First-principles data

formula & space group & functional & result \\
\hline
orthorhombic CoNi₂Pt intermetallic & Pmm2 & r²SCAN & ε2 at 0.5 eV excluding the intraband (Drude) term 85; ε2 at 0.75 eV excluding the intraband (Drude) term 63; ε2 at 1 eV excluding the intraband (Drude) term 44; ε2 at 1.25 eV excluding the intraband (Drude) term 40; ε2 at 1.5 eV excluding the intraband (Drude) term 32; ε2 at 2 eV excluding the intraband (Drude) term 26 \\
orthorhombic SrIn₃Sn intermetallic & Cmcm & r²SCAN & ε2 at 3 eV excluding the intraband (Drude) term 16; ε2 at 5 eV excluding the intraband (Drude) term 3.5 \\
ZrRhIrZn & F-43m & r²SCAN & ε2 at 3 eV excluding the intraband (Drude) term 16; ε2 at 5 eV excluding the intraband (Drude) term 15 \\
rhombohedral Pt₆PdCa₂SrB₂ & R3̄m & r²SCAN & ε2 at 3 eV excluding the intraband (Drude) term 9.9; ε2 at 5 eV excluding the intraband (Drude) term 5.7 \\
orthorhombic La₂Ir₅Zn₅ intermetallic & Pmmm & r²SCAN & ε2 at 0.5 eV excluding the intraband (Drude) term 58; ε2 at 0.75 eV excluding the intraband (Drude) term 41; ε2 at 1 eV excluding the intraband (Drude) term 38; ε2 at 1.25 eV excluding the intraband (Drude) term 33; ε2 at 1.5 eV excluding the intraband (Drude) term 31; ε2 at 2 eV excluding the intraband (Drude) term 18 \\
orthorhombic HfGeSi & Cmcm & r²SCAN & ε2 at 3 eV excluding the intraband (Drude) term 22; ε2 at 5 eV excluding the intraband (Drude) term 16 \\
rhombohedral ZrTa₂Ir₂Ga₂ intermetallic & R3̄m & r²SCAN & ε2 at 0.5 eV excluding the intraband (Drude) term 36; ε2 at 0.75 eV excluding the intraband (Drude) term 42; ε2 at 1 eV excluding the intraband (Drude) term 24; ε2 at 1.25 eV excluding the intraband (Drude) term 32; ε2 at 1.5 eV excluding the intraband (Drude) term 22; ε2 at 2 eV excluding the intraband (Drude) term 16 \\
tetragonal La₅In₄Sn intermetallic & P4/mmm & r²SCAN & ε2 at 3 eV excluding the intraband (Drude) term 9.2; ε2 at 5 eV excluding the intraband (Drude) term 6.2 \\
Ba4GaNb3O12 & Im-3m & r²SCAN & ε2 at 0.5 eV excluding the intraband (Drude) term 0.27; ε2 at 0.75 eV excluding the intraband (Drude) term 3.4; ε2 at 1 eV excluding the intraband (Drude) term 11; ε2 at 1.25 eV excluding the intraband (Drude) term 3.3; ε2 at 1.5 eV excluding the intraband (Drude) term 1.2; ε2 at 2 eV excluding the intraband (Drude) term 0.09 \\
hexagonal yttrium aluminum silicide Y₃Al₄Si₂ & P6̄2m & r²SCAN & ε2 at 3 eV excluding the intraband (Drude) term 20; ε2 at 5 eV excluding the intraband (Drude) term 6.9 \\
Cd2PbAs2 & P-3m1 & r2SCAN+rVV10 & ε2 at 0.5 eV excluding the intraband (Drude) term 0.91; ε2 at 0.75 eV excluding the intraband (Drude) term 4.9; ε2 at 1 eV excluding the intraband (Drude) term 8.9; ε2 at 1.25 eV excluding the intraband (Drude) term 19; ε2 at 1.5 eV excluding the intraband (Drude) term 37; ε2 at 2 eV excluding the intraband (Drude) term 23 \\
orthorhombic Sc₂SiSe & Cmcm & r²SCAN & ε2 at 3 eV excluding the intraband (Drude) term 10; ε2 at 5 eV excluding the intraband (Drude) term 9.0 \\
IrPdZnGa & P4mm & r²SCAN & ε2 at 0.5 eV excluding the intraband (Drude) term 24; ε2 at 0.75 eV excluding the intraband (Drude) term 16; ε2 at 1 eV excluding the intraband (Drude) term 18; ε2 at 1.25 eV excluding the intraband (Drude) term 21; ε2 at 1.5 eV excluding the intraband (Drude) term 20; ε2 at 2 eV excluding the intraband (Drude) term 15 \\
trigonal barium magnesium platinum silicide BaMgPt₂Si₂ & P3̄m1 & r²SCAN & ε2 at 0.5 eV excluding the intraband (Drude) term 18; ε2 at 0.75 eV excluding the intraband (Drude) term 22; ε2 at 1 eV excluding the intraband (Drude) term 19; ε2 at 1.25 eV excluding the intraband (Drude) term 14; ε2 at 1.5 eV excluding the intraband (Drude) term 12; ε2 at 2 eV excluding the intraband (Drude) term 7.3 \\
cubic NbVMn₂ intermetallic & Fm3̄m & r²SCAN & ε2 at 3 eV excluding the intraband (Drude) term 21; ε2 at 5 eV excluding the intraband (Drude) term 13 \\
monoclinic Au₆Zn₂Ga intermetallic & C2/m & r²SCAN & ε2 at 3 eV excluding the intraband (Drude) term 6.6; ε2 at 5 eV excluding the intraband (Drude) term 4.5 \\
monoclinic Ti₂Mo intermetallic & C2/m & r²SCAN & ε2 at 0.5 eV excluding the intraband (Drude) term 104; ε2 at 0.75 eV excluding the intraband (Drude) term 66; ε2 at 1 eV excluding the intraband (Drude) term 44; ε2 at 1.25 eV excluding the intraband (Drude) term 33; ε2 at 1.5 eV excluding the intraband (Drude) term 30; ε2 at 2 eV excluding the intraband (Drude) term 21 \\
Ca2Au4Al3Sn & P-4m2 & r²SCAN & ε2 at 3 eV excluding the intraband (Drude) term 8.1; ε2 at 5 eV excluding the intraband (Drude) term 5.7 \\
monoclinic W₃Mo intermetallic & P2/m & r²SCAN & ε2 at 0.5 eV excluding the intraband (Drude) term 19; ε2 at 0.75 eV excluding the intraband (Drude) term 26; ε2 at 1 eV excluding the intraband (Drude) term 20; ε2 at 1.25 eV excluding the intraband (Drude) term 18; ε2 at 1.5 eV excluding the intraband (Drude) term 19; ε2 at 2 eV excluding the intraband (Drude) term 27 \\
AgAsSe & P21 & r²SCAN & ε2 at 3 eV excluding the intraband (Drude) term 15; ε2 at 5 eV excluding the intraband (Drude) term 8.8 \\
Ru4Ga3Ge & Pmmm & r²SCAN & ε2 at 0.5 eV excluding the intraband (Drude) term 37; ε2 at 0.75 eV excluding the intraband (Drude) term 11; ε2 at 1 eV excluding the intraband (Drude) term 5.1; ε2 at 1.25 eV excluding the intraband (Drude) term 2.9; ε2 at 1.5 eV excluding the intraband (Drude) term 2.5; ε2 at 2 eV excluding the intraband (Drude) term 6.2 \\
Ir4PtIn5 & P4/mmm & r²SCAN & ε2 at 0.5 eV excluding the intraband (Drude) term 41; ε2 at 0.75 eV excluding the intraband (Drude) term 22; ε2 at 1 eV excluding the intraband (Drude) term 19; ε2 at 1.25 eV excluding the intraband (Drude) term 17; ε2 at 1.5 eV excluding the intraband (Drude) term 14; ε2 at 2 eV excluding the intraband (Drude) term 12 \\
Hf2Zr3Rh3 & Immm & r²SCAN & ε2 at 0.5 eV excluding the intraband (Drude) term 84; ε2 at 0.75 eV excluding the intraband (Drude) term 54; ε2 at 1 eV excluding the intraband (Drude) term 44; ε2 at 1.25 eV excluding the intraband (Drude) term 39; ε2 at 1.5 eV excluding the intraband (Drude) term 32; ε2 at 2 eV excluding the intraband (Drude) term 19 \\
tetragonal MgPd₅Zn₄ intermetallic & P4/mmm & r²SCAN & ε2 at 0.5 eV excluding the intraband (Drude) term 49; ε2 at 0.75 eV excluding the intraband (Drude) term 23; ε2 at 1 eV excluding the intraband (Drude) term 18; ε2 at 1.25 eV excluding the intraband (Drude) term 14; ε2 at 1.5 eV excluding the intraband (Drude) term 11; ε2 at 2 eV excluding the intraband (Drude) term 9.6 \\